Formula  System  Method  Interatomic distance d_Li–O from the defect Li, averaged over 3 adjacent O atoms [Å]
wurtzite zinc(II) oxide  point defect Li_i, trigonal C_3v center, charge q = +1  PBEsol at r²SCAN's lattice  1.927